First-principles data

* TiFe<sub>2</sub>Pd (#99): EAM (force field) (remark: doubtful: it relaxed to a cell whose proportions differ from the given one's by over 8%; without LO-TO splitting) ω<sub>max</sub>(Γ) 266 1/cm
* SrCl<sub>2</sub> (#58): PET-OMAD-S (machine-learned potential) (remark: without LO-TO splitting) ω<sub>max</sub>(Γ) 230 1/cm
* Cd<sub>2</sub>AsCl (#160): PBEsol (remark: without LO-TO splitting) ω<sub>max</sub>(Γ) 225 1/cm
* BiNbCl8 (C2/m): PBE+D3(BJ) (remark: without LO-TO splitting) ω<sub>max</sub>(Γ) 374 1/cm